DFT results

rev-vdW-DF2 predicts that a single Mg adatom on bare anatase TiO2(101) (remark: the same calculation in r2SCAN+rVV10 missed its lab check on metal adatoms; the adatom is metastable, as it's lower once it enters or rearranges the surface; it lies within the top layers, so is no ordinary adatom) has an E_ad, free-atom reference (negative for exothermic adsorption) of -2.777 eV.
r2SCAN+rVV10//rev-vdW-DF2 gives the decomposition step of surface-bound cyclic CCHCHCHCHCH to cyclic CCCHCHCHCH plus adsorbed H on Ir(100) (remark: not checked against measurements) a reaction energy for separately adsorbed reactants and products of -0.36 eV.
PBEsol ΔSCF on r2SCAN+rVV10 geometries predicts that a surface Hf atom (bonded to 5 O and N, and to P of the adsorbate; 1.3 Å below the adsorbate-free surface's top heavy atom) beside intact adsorbed PH3 on aminated m-HfO2(001) with 3.8 bridging NH2/nm² and 3.8 bridging OH/nm² (adsorbed at an areal density of 0.95/nm²) (remark: its lab check passed, but had no case like this; the surface is metastable, as it has a lower form; its calibration, in a metal, may not carry over; less sure for a transition metal in a compound) has a Hf 4f7/2 core ionization energy (relative to the vacuum level of the surface with no adsorbate, calibrated using one experimental peak) of 20.20 eV.
RPBE//rev-vdW-DF2 predicts that HCOO adsorbed on (321)-oriented molybdenum after prior adsorption of 2.4 C₅H₅ groups per nm² (periodic surface cell of 1.67 square nanometres) (remark: the same calculation in rev-vdW-DF2 missed its lab check on clean surfaces; the layer has a lower arrangement that the search missed) has a formation energy referenced to gas-phase H2O, CH4 and H2 of 0.88 eV.
r2SCAN gives an O atom (neighbours In at 2.00 Å (which has 5 O), In at 2.04 Å (5 O), In at 2.10 Å (5 O); 2.44 Å from the defect) at an O vacancy holding two H (charge 0; as two H on metals; the missing O was bonded to 1 In, 1 Ga and 2 Zn; nearest metals Ga at 1.6 Å, Zn at 1.9 Å, In at 2.5 Å, Zn at 2.7 Å and Zn at 3.4 Å) in amorphous phase of In-Ga-Zn-O with 4:2:3 cation stoichiometry (remark: not checked against measurements; a learned potential made the glass; with the core hole its sign may differ) an O 1s binding energy shift without final-state effects, relative to the O average in the defect-free film of -0.53 eV and a change in the atom's initial-state O 1s binding energy on introducing the defect of -0.86 eV.
transition-state theory on HSE06-D3(BJ)//r2SCAN+rVV10 gives the etch step Cl2(g) → Cl (on the site's neighbour Si and the site's own Sn) + Cl (on the site's own Sn), with the surface's Si-Sn (the named bond) parted (the first reaction of Cl2 near the Sn-Si back bond of (*Si)2SnCl2; once the site has reacted with 1 Cl2; Sn in place of the reacting Si atom) on Cl-terminated Si(100)-(2×1) (one Cl per dimer atom) (lateral cell size: 1.18 nm²) (remark: r2SCAN+rVV10 missed its lab check on barriers; a higher saddle may lie on the way; another bond may react more easily; includes the strain of a crowded layer) a base-10 logarithm of the reaction rate in s⁻¹ per unoccupied site, starting from the gaseous reactant at 1 Torr and 25 °C of -12.0, a base-10 logarithm of the reaction rate in s⁻¹ per unoccupied site, starting from the gaseous reactant at 1 Torr and 250 °C of -5.8, a base-10 logarithm of the reaction rate in s⁻¹ per unoccupied site, starting from the gaseous reactant at 1 Torr and 600 °C of -2.4, a log10(k/s⁻¹) for barrier crossing from the adsorbed state at 25 °C of -5.8 and a log10(k/s⁻¹) for barrier crossing from the adsorbed state at 250 °C of 1.8.
DD-r2SCAN predicts that H_i–Ge_Si in 4H-SiC (cubic-like Si lattice site (k), N↑ − N↓ = 0 at charge +1 and 1 at charge 0 (moments in μB), local-minimum but not lowest-energy structure at charge +1) (remark: one charge is never the lowest (negative U); one vibration describes it poorly; such values missed their lab check) has a Huang–Rhys factor S for relaxation in charge state +1 from the geometry of charge state 0 of 19, a ħΩ (charge +1, +1/0 configuration coordinate) of 142 meV and a ħΩ (charge 0, +1/0 configuration coordinate) of 71 meV.
HSE06//r2SCAN+rVV10 gives F-substituted (2.0 N per nm², 3 F per N removed) GaN(10-10) with one F atop each top Ga and one H atop each top N (in-plane supercell area: 0.99 nm2) (remark: a rebuilt layer, which a real surface needn't reach) a valence band edge of the top half of the slab, referenced to the vacuum level of -9.51 eV and a LUMO energy of the top half of the slab with respect to the vacuum level of -5.66 eV.